formula & system & method & remark & net Bader charge per unit area of the lower Au [e/nm²] & net sheet charge density of the upper Ru (Bader partitioning) [e/nm²] \\
\hline
fcc-Au(111)/hcp-Ru(0001) heterointerface & bottom-to-top order, 13:16 surface-cell match, maximum strain 1.4%, 14° twist between close-packed rows of successive crystals & r²SCAN & an idealized interface & -1.8 & 1.8 \\